GeP in P-3m1, sheet, 1 layer
functional: r²SCAN+D3(BJ)
cleavage energy: 0.3 J m-2